DFT results

FeCr2SnO6 in R3 by PBEsol → calculated Eg 0.00 eV
FeCo3 in P4/mmm, No. 123 by MEAM (force field) → volume per atom 11.4 Å3/atom